At the LDA level, HgAgCa2As2 (#187) shows an electronic DOS in a window of about ±0.2 eV centered on the Fermi energy of 0.240 states/eV per atom.

At the r²SCAN level, BaRh2Bi2 (I4/mmm) shows an electronic DOS in a window of about ±0.2 eV centered on the Fermi energy of 0.953 states/eV per atom.

At the GGA-PBEsol level, NiCo5Rh4 (#187) (uniaxial [11-20] strain of +1%) shows an electronic DOS in a window of about ±0.2 eV centered on the Fermi energy of 1.288 states/eV per atom, a spin polarisation of the electronic states near the Fermi level of -11.26 %, a largest local spin magnetic moment μ_spin of 1.740 Bohr magnetons, a strain energy per atom of 1.203 meV per atom and a σ (uniaxial, tension positive) of 3.238 GPa.

At the HISS level, In2AgNi2Pd3 (#160) shows an electronic DOS in a window of about ±0.2 eV centered on the Fermi energy of 0.359 states/eV per atom.

According to v2-sregTM, ZnSnPbSe3 (#107) (2 GPa) (remark: doubtful: the average over energy may be far from the value at the Fermi level itself, and can even change the other way) has an electronic DOS in a window of about ±0.2 eV centered on the Fermi energy of 0.112 states/eV per atom.

According to r²SCAN, MoB (#141) (uniaxial [001] strain of -4.5%) has an electronic DOS in a window of about ±0.2 eV centered on the Fermi energy of 0.313 states/eV per atom, a strain energy per atom of 34.77 meV per atom and a σ (uniaxial, tension positive) of -25.02 GPa.

At the HSE06 level, VTaTi2Ge2 (#71) shows an electronic DOS in a window of about ±0.2 eV centered on the Fermi energy of 0.367 states/eV per atom.

At the MS1 level, Sn2RhNiLa (#129) ((001) biaxial strain, ε = -4.5%) (remark: doubtful) shows an electronic DOS in a window of about ±0.2 eV centered on the Fermi energy of 0.503 states/eV per atom.

According to LDA, MgCo2Si (#225) has an electronic DOS in a window of about ±0.2 eV centered on the Fermi energy of 0.509 states/eV per atom, an average v_F of 2.879 10⁵ m/s, a Hill shear modulus of 102.7 GPa, a Hill-averaged Young's modulus of 262.6 GPa, an elastic stiffness constant C11 of 307.9 GPa and an elastic stiffness constant C12 of 142.9 GPa.

According to GGA-PBEsol, Sc2ZrPd (P4/mmm) (-0.5% biaxial strain in the (001) plane) (remark: doubtful: the average over energy may be far from the value at the Fermi level itself, and can even change the other way) has an electronic DOS in a window of about ±0.2 eV centered on the Fermi energy of 1.115 states/eV per atom.

At the r²SCAN level, Rb2N2F (#12) shows an electronic DOS in a window of about ±0.2 eV centered on the Fermi energy of 0.483 states/eV per atom.

According to BLYP, SnIn2Au6Sb (#187) has an electronic DOS in a window of about ±0.2 eV centered on the Fermi energy of 0.469 states/eV per atom.

At the optB88-vdW level, In3Mg2 (#166) ((11-20) biaxial strain, ε = -4.5%) shows an electronic DOS in a window of about ±0.2 eV centered on the Fermi energy of 0.354 states/eV per atom.

At the OFR2 level, Al2B2P3Sb (#156) (cell parameters taken from Al2B2P3As) shows an electronic DOS in a window of about ±0.2 eV centered on the Fermi energy of 0.251 states/eV per atom.

According to HSEsol, CrTa3Zr2 (#166) (uniaxial [1-100] strain of +2.4%) has an electronic DOS in a window of about ±0.2 eV centered on the Fermi energy of 0.750 states/eV per atom.

Measurements on FeGe (P6/mmm) find an ordered moment of 1.67 μB (hexagonal, for Fe, 4.2 K). According to LDA, hexagonal FeGe (#191) has an electronic DOS in a window of about ±0.2 eV centered on the Fermi energy of 0.903 states/eV per atom, a spin polarisation of the electronic states near the Fermi level of -65.88 % and a largest local spin magnetic moment μ_spin of 1.147 Bohr magnetons.

At the GGA-PBEsol level, TiSb (#198) shows an electronic DOS in a window of about ±0.2 eV centered on the Fermi energy of 0.537 states/eV per atom, a Hill shear modulus of 64.86 GPa, a Hill-averaged Young's modulus of 164.0 GPa, an elastic stiffness constant C11 of 227.1 GPa, an elastic stiffness constant C12 of 60.31 GPa and an elastic stiffness constant C44 of 54.78 GPa.

At the GGA-PBEsol level, BiHfCa2O6 (#146) (uniaxial [1-100] strain of +3%) shows an electronic DOS in a window of about ±0.2 eV centered on the Fermi energy of 0.381 states/eV per atom, a strain energy per atom of 6.223 meV per atom and a σ (uniaxial, tension positive) of 4.943 GPa.

According to GGA-PBEsol, IrLa4SeS2 (#10) (uniaxial [001] strain of -1.2%) has an electronic DOS in a window of about ±0.2 eV centered on the Fermi energy of 0.727 states/eV per atom, a strain energy per atom of 0.942 meV per atom and a σ (uniaxial, tension positive) of -0.942 GPa.

At the r²SCAN level, YMg2La (Fm-3m) shows an electronic DOS in a window of about ±0.2 eV centered on the Fermi energy of 1.098 states/eV per atom and an average v_F of 3.048 10⁵ m/s.

According to GGA-PBEsol, ZrHf3CN2 (#160) (uniaxial [11-20] strain of +1.5%) has an electronic DOS in a window of about ±0.2 eV centered on the Fermi energy of 0.452 states/eV per atom, a strain energy per atom of 0.615 meV per atom and a σ (uniaxial, tension positive) of 3.406 GPa.

At the r²SCAN+rVV10 level, MgTi2N (C2/m) shows an electronic DOS in a window of about ±0.2 eV centered on the Fermi energy of 0.692 states/eV per atom and an average v_F of 2.446 10⁵ m/s.

At the vdW-DF level, NiW2Ta3 (#65) shows an electronic DOS in a window of about ±0.2 eV centered on the Fermi energy of 0.898 states/eV per atom.

At the TASK level, ordered Al0.5Ga0.5AsN2 (#82) shows an electronic DOS in a window of about ±0.2 eV centered on the Fermi energy of 0.155 states/eV per atom.